Calculated properties

Compound, System, Theory, Remark, Result
the reaction HI* → H* + I* on Rh(111) precovered with 9.9 CO per nm², 1.01 nm² cell, harmonic transition-state theory on optB88-vdW//rev-vdW-DF2, the same calculation in rev-vdW-DF2 missed its lab check on clean surfaces' barriers, "log10 of the reverse rate coefficient in s⁻¹ per surface site at 300 °C, for unit coverages of the reacting species -0.1"
amorphous In-Zn oxide (In:Zn = 1:5), "O atom (bonded to 1 In and 3 Zn at 1.96 to 2.25 Å), defect-free, quenched sample 4", HSE06 on r2SCAN geometries, such values missed their lab check; a learned potential made the glass, ¹⁷O NMR quadrupolar coupling parameter C_Q -1.93 MHz
clean InP(111)A-(2×2) surface, "reaction Ga(CH3)3(g) → Ga(CH3)2* + CH3* (dissociative adsorption; Ga(CH3)2 goes to the P atom and CH3 to the In atom) at two bonded surface atoms (bare In and bare P), surface supercell of 1.80 nm²", r2SCAN+rVV10, not checked against measurements, adsorption energy before reaction (negative if bound) -0.83 eV; E(product) − E(separated reactants) -1.35 eV
"the aqueous cleavage of the Si-C bond of SiF3-CH2F (a cluster model of a low-k film, as made or after a plasma) by OH⁻", "3 further explicit waters, etchant at 1 mol/L, associative path", DLPNO-CCSD(T)/CBS//B3LYP-D4 plus ωB97M-V/SMD solvation, "this method missed its lab check; no saddle was found, so a constrained structure stands in for it", free energy of TS1 (Si–O formation with H transfer) relative to the isolated reactants at 25 °C 34.6 kJ mol⁻¹